Computed values

VW2MoS8 (P3m1), at 1 GPa
functional: DFT (PBE)
net magnetization: 0.1 μB per atom